## SnGeSiN4 (Imma)
PBEsol results
reciprocal of the direction-averaged inverse hole effective mass: 0.616 mₑ
Voigt–Reuss–Hill shear modulus: 161.8 GPa
polycrystalline Young's modulus (Hill): 394.1 GPa
VRH Poisson's ratio: 0.218
empirical Vickers hardness estimate: 24.43 GPa

## Ag2BaSrSb2 (P-4m2)
SCAN+rVV10 results
reciprocal of the direction-averaged inverse hole effective mass: 0.241 mₑ

## NaLaRuH6 (F-43m)
r²SCAN+SOC results
reciprocal of the direction-averaged inverse hole effective mass: 3.402 mₑ

## Pb2TeBr2 (R-3m)
r²SCAN+rVV10+SOC results
reciprocal of the direction-averaged inverse hole effective mass: 0.421 mₑ

## CsNaNb2O6 (Pm)
LDA results
remark: doubtful
reciprocal of the direction-averaged inverse hole effective mass: 1.605 mₑ

## K2SeS (P63mc)
r2SCAN results
reciprocal of the direction-averaged inverse hole effective mass: 1.077 mₑ
Γ-point frequency of the computational cell's topmost phonon branch: 357.8 cm⁻¹
enthalpy of mixing ΔH_mix from the P63/mmc end members KS and KSe: 8.800 meV/atom

## LaTlO3 (P6_3/mmc)
PBEsol results
remark: doubtful
reciprocal of the direction-averaged inverse hole effective mass: 3.443 mₑ

## ZnIn2SnO6 (R3)
PBEsol+D3 results
reciprocal of the direction-averaged inverse hole effective mass: 1.983 mₑ
Voigt–Reuss–Hill shear modulus: 61.17 GPa
polycrystalline Young's modulus (Hill): 162.9 GPa
elastic stiffness coefficient c11: 283.3 GPa
elastic stiffness coefficient c12: 148.8 GPa

## LiNa2BN2 (I4/mmm)
TASK results
remark: doubtful
reciprocal of the direction-averaged inverse hole effective mass: 3.060 mₑ

## Cd4S3Te (Cm)
N12 results
remark: doubtful
reciprocal of the direction-averaged inverse hole effective mass: 0.299 mₑ

## Al3PAsSb (Cm)
PBEsol results
reciprocal of the direction-averaged inverse hole effective mass: 0.239 mₑ
Voigt–Reuss–Hill shear modulus: 36.59 GPa
polycrystalline Young's modulus (Hill): 93.02 GPa
VRH Poisson's ratio: 0.271
empirical Vickers hardness estimate: 5.524 GPa

## Ga2IBr3 (Cm)
rVV10 results
reciprocal of the direction-averaged inverse hole effective mass: 0.854 mₑ
Voigt–Reuss–Hill shear modulus: 6.89 GPa
polycrystalline Young's modulus (Hill): 17.84 GPa
Γ-point frequency of the computational cell's topmost phonon branch: 286.6 cm⁻¹
enthalpy of mixing ΔH_mix from the C2/m end members GaI2 and GaBr2: 7.518 meV/atom
VRH Poisson's ratio: 0.294

## Mg2Cd2Zn2TeSe5 (Pm)
r2SCAN results
reciprocal of the direction-averaged inverse hole effective mass: 0.465 mₑ
Γ-point frequency of the computational cell's topmost phonon branch: 308.0 cm⁻¹
enthalpy of mixing ΔH_mix from the R3m end members MgCdZnTe3 and MgCdZnSe3: 33.16 meV/atom

## BeMg3STe3 (R3m)
r2SCAN results
reciprocal of the direction-averaged inverse hole effective mass: 0.572 mₑ

## lithium zinc phosphate (I-4)
r²SCAN+D3(BJ)-ATM results
reciprocal of the direction-averaged inverse hole effective mass: 2.762 mₑ

## Cs3AgAuI (I4/mmm)
AM05 results
reciprocal of the direction-averaged inverse hole effective mass: 0.289 mₑ
enthalpy of mixing ΔH_mix from the P4/mmm end members Cs3Au2I and Cs3Ag2I: 3.031 meV/atom

## BaGaAlS4 (P4/nbm)
PBEsol results
reciprocal of the direction-averaged inverse hole effective mass: 0.688 mₑ
Voigt–Reuss–Hill shear modulus: 19.00 GPa
polycrystalline Young's modulus (Hill): 48.24 GPa
elastic stiffness coefficient c11: 59.36 GPa
elastic stiffness coefficient c12: 17.46 GPa
elastic stiffness coefficient c13: 17.27 GPa

## Cd5SSeTe3 (R3m)
r²SCAN+D3(BJ)-ATM results
reciprocal of the direction-averaged inverse hole effective mass: 0.237 mₑ

## Au2SbAsS4 (P1)
PBEsol results
reciprocal of the direction-averaged inverse hole effective mass: 0.436 mₑ
Voigt–Reuss–Hill shear modulus: 10.75 GPa
polycrystalline Young's modulus (Hill): 27.72 GPa
Γ-point frequency of the computational cell's topmost phonon branch: 405.0 cm⁻¹
VRH Poisson's ratio: 0.289
aggregate compressional wave velocity VP: 2.430 km s⁻¹

## Ba2AuAs (R3m)
PBEsol results
remark: doubtful
reciprocal of the direction-averaged inverse hole effective mass: 1.470 mₑ

## Cs2AgAuCd2Se4 (C2/m)
PBEsol+D3 results
reciprocal of the direction-averaged inverse hole effective mass: 0.757 mₑ

## InWN3 (P2_1/m)
MS0 results
reciprocal of the direction-averaged inverse hole effective mass: 1.474 mₑ

## Ba2Y2Ag2S2Te3Se (Cm)
PBEsol results
reciprocal of the direction-averaged inverse hole effective mass: 0.308 mₑ
Voigt–Reuss–Hill shear modulus: 28.77 GPa
polycrystalline Young's modulus (Hill): 72.17 GPa
Γ-point frequency of the computational cell's topmost phonon branch: 247.8 cm⁻¹
enthalpy of mixing ΔH_mix from the Cmcm end members BaYAgSSe2 and BaYAgSTe2: 3.811 meV/atom
VRH Poisson's ratio: 0.254

## K4NaLi3S2Se2 (Fmm2)
PBEsol results
remark: doubtful
reciprocal of the direction-averaged inverse hole effective mass: 1.153 mₑ